DFT results

PBEsol gives Be8SeO7 (space group #156) a formation energy of -2.35 eV/atom.
MACE-MPA-0 (machine-learned potential) predicts that Ni2PtPdSiGe (space group #11) has a volume of 13.5 Å³/atom.
r²SCAN gives the (101) surface of Ag7Cu3 (space group P4/mmm) (8.5 Å film) a density of states within about 0.2 eV of the Fermi level of 0.302 states/eV per atom.
r²SCAN+D4 gives Cd substituting for In in InB3P2As2 (space group Amm2) (16.7% Cd) a density of states within about 0.4 eV of the Fermi level of 0.062 states/eV per atom.
HSE06 gives Zn_Ag in HgAg2O4 (space group #88) (1-in-8 replacement) a lattice constant a of 5.974 Å, a lattice constant c of 9.935 Å, a mean distance from the doped site to its 4 nearest neighbours of 1.931 Å and a change in volume per atom of -1.098 %.
PBEsol predicts that a (010)-oriented surface of Ti5NbC6 (space group #12) (film 4.6 angstroms in thickness) has a surface energy of 3.94 J/m2.
r²SCAN gives Si_Al (site 1 of 2) in Al2Rh4FeMg (space group #123) (1-in-8 replacement) a substitution energy of 0.21 eV.
PBEsol+D3(BJ) predicts that Be_S (site 1 of 2) in sulphur (S) (space group #145) (1-in-27 replacement) (remark: doubtful: it includes the strain energy of another functional's geometry) has a substitution energy of 0.34 eV.
rVV10 gives a sheet of Ta2Cr2O11 (space group R-3m) (2 layers) a mean electron effective mass of 0.81 m_e.
HSE06 predicts that KHI2 (space group I4/mcm) has a bulk modulus of 9 GPa.
HSE06 gives neutral Mg_Pd in Au5Pd2Mg (space group #55) (32-atom simulation cell) a density of states within about 0.4 eV of the Fermi level of 0.228 states/eV per atom.
r²SCAN gives neutral V_Zr (site 2 of 3) in Zr3Hf5C8 (space group #156) (48-atom supercell, elemental reference states) a formation energy of 8.03 eV.
r²SCAN+SOC predicts that Ga_In in In3Hf10Sb3 (space group #189) (1-in-6 replacement) has a density of states within about 0.4 eV of the Fermi level of 0.580 states/eV per atom.
MACE-MPA-0 (machine-learned potential) predicts that Zr4CaSr3N8 (space group #12) has a highest zone-centre vibration of the computed cell of 609.6 cm⁻¹.
HSE06 predicts that neutral Ga_i in Ga4Zn2Ta (space group #139) (28-atom simulation cell) has a density of states within about 0.4 eV of the Fermi level of 0.294 states/eV per atom.
r²SCAN predicts that Pb_Al (4-fold site) in Al4PtCa (space group #11) (1-in-16 replacement) has a substitution energy of 1.44 eV.